DFT results

HSE06 run on BaSeI (Immm, No. 71) finished: calculated band gap = 3.08 eV
HSE06 run on Ti2PdPtZn2In2 (P-4m2) finished: calculated band gap = 0.00 eV
PBEsol0+SOC run on SrHfF6 (Fm-3m, No. 225), on the lattice of CaHfF6 finished: calculated band gap = 10.43 eV
PBEsol run on Cs2ZrF6 (P-3m1, No. 164) (remark: doubtful: two programs disagree under PBEsol) finished: calculated band gap = 7.07 eV
HSE06 run on CaP3 (C2/m, No. 12), on the lattice of BaP3 finished: calculated band gap = 1.44 eV
N12 run on VCoAs (P4/nmm, No. 129) finished: calculated band gap = 0.00 eV
SCAN run on Al3NPAs (P3m1, No. 156), +1% biaxial strain in the (11-20) plane, other dimensions held finished: calculated band gap = 0.00 eV
evGW0@PBEsol run on CaS (R3m, No. 160) finished: calculated band gap = 4.36 eV [experiment: CaS (NaCl type, Fm-3m): band gap = 4.43 eV (single crystal, 2 K, indirect, X conduction band to Gamma valence band)]
LDA run on Au2CdSiSe3Te (Cm, No. 8) (remark: doubtful: the gap is so narrow that the bands may be crossed or inverted) finished: calculated band gap = 0.10 eV
LDA run on cubic AlN (F-43m, No. 216) finished: calculated band gap = 3.25 eV [experiment: band gap = 5.34 eV (zinc blende, indirect)]
OFR2 run on Zr8LiPdAg2 (I4/mmm) finished: calculated band gap = 0.00 eV
HSE12s run on SrIn2Se4 (I422, No. 97), on the lattice of CaIn2Se4 finished: calculated band gap = 2.64 eV
HISS+SOC run on CsMg4Sb3 (P4/mmm, No. 123), at 2 GPa finished: calculated band gap = 1.28 eV
HSE06 run on Hf2ZrTiO8 (Cmm2) finished: calculated band gap = 4.28 eV
HSE06 run on CsLiZnTe2 (I-4m2) finished: calculated band gap = 2.40 eV
HISS run on Hf3ZrGe4Sb4 (I4mm, No. 107), at 2 GPa finished: calculated band gap = 0.00 eV
HSE06 run on Y3PdAl3Si2 (P-62m, No. 189) finished: calculated band gap = 0.00 eV
HSE06 run on Ge2S3Te (P3m1, No. 156), on the lattice of Hf2S3Te finished: calculated band gap = 0.00 eV
PBEsol run on In2NP (P3m1, No. 156), +0.75% biaxial strain in the (0001) plane finished: calculated band gap = 0.00 eV
r2SCAN run on Mn2CoZn (P4mm, No. 99), -0.75% biaxial strain in the (100) plane finished: calculated band gap = 0.00 eV
HSE06 run on Y2Sc3N5 (C2/m) finished: calculated band gap = 1.00 eV
HSE06 run on Sc2InYN4 (C2/m, No. 12) finished: calculated band gap = 1.98 eV
sX-LDA run on SnSiSSe3 (P3m1, No. 156), on the lattice of SnGeSSe3 finished: calculated band gap = 0.79 eV
MN12-SX run on SrZrPd2 (P4/mmm, No. 123) finished: calculated band gap = 0.00 eV